Computed values

When Ga4PAs3 in Amm2 is calculated with DFT-PBEsol, the Hill shear modulus is 45.52 GPa, the VRH Young's modulus is 113.1 GPa, the polycrystalline Poisson's ratio ν (Hill average) is 0.243, the Vickers hardness (empirical model) is 6.873 GPa and the longitudinal sound velocity vl (polycrystalline) is 5.153 km/s.
We ran SevenNet-l3i5 (machine-learned potential) on Sr3RuO6 in R-3 and found that its Hill shear modulus is 29.55 GPa, its VRH Young's modulus is 79.88 GPa, its elastic stiffness coefficient c11 is 144.8 GPa, its elastic stiffness coefficient c12 is 64.31 GPa, its elastic stiffness coefficient c13 is 70.44 GPa and its elastic stiffness coefficient c33 is 111.8 GPa.
When Zn2GeSnAs4 in I-42m is calculated with MACE-MPA-0 (machine-learned potential), the Hill shear modulus is 25.18 GPa, the VRH Young's modulus is 66.29 GPa, the elastic stiffness coefficient c11 is 79.96 GPa, the elastic stiffness coefficient c12 is 48.63 GPa, the elastic stiffness coefficient c13 is 49.38 GPa and the elastic stiffness coefficient c33 is 86.79 GPa.
When Cd3Zn2Se2Te3 in R3m is calculated with MACE-MPA-0+D3(BJ) (machine-learned potential), the Hill shear modulus is 14.57 GPa, the VRH Young's modulus is 39.55 GPa, the elastic stiffness coefficient c11 is 70.13 GPa, the elastic stiffness coefficient c12 is 35.61 GPa, the elastic stiffness coefficient c13 is 30.90 GPa and the elastic stiffness coefficient c33 is 81.39 GPa.
We ran SevenNet-0 (machine-learned potential) on Ag2CuSiSe4 in I-42m and found that its Hill shear modulus is 10.83 GPa, its VRH Young's modulus is 30.35 GPa, its elastic stiffness coefficient c11 is 56.33 GPa, its elastic stiffness coefficient c12 is 45.04 GPa, its elastic stiffness coefficient c13 is 48.32 GPa and its elastic stiffness coefficient c33 is 67.95 GPa.
We ran DFT-PBEsol on Ga3AlPAs3 in P3m1 and found that its Hill shear modulus is 43.24 GPa, its VRH Young's modulus is 108.4 GPa, its elastic stiffness coefficient c11 is 136.7 GPa, its elastic stiffness coefficient c12 is 47.66 GPa and its elastic stiffness coefficient c13 is 32.57 GPa.
We ran SevenNet-l3i5 (machine-learned potential) on Mg2CdSnSe4 in C2 and found that its Hill shear modulus is 26.37 GPa, its VRH Young's modulus is 68.26 GPa, its largest normal-mode wavenumber at the simulation cell's Brillouin-zone center is 216.6 cm^-1, its energy relative to the ordered Pmm2 structure is 3.283 meV per atom, its polycrystalline Poisson's ratio ν (Hill average) is 0.294 and its longitudinal sound velocity vl (polycrystalline) is 4.141 km/s.
We ran MACE-MPA-0 (machine-learned potential) on AgBa2Fe2N3 in Cc and found that its Hill shear modulus is 24.32 GPa, its VRH Young's modulus is 64.08 GPa, its polycrystalline Poisson's ratio ν (Hill average) is 0.317, its longitudinal sound velocity vl (polycrystalline) is 3.816 km/s, its transverse elastic wave velocity in the polycrystal is 1.974 km/s and its Debye temperature (elastic) is 251.8 K.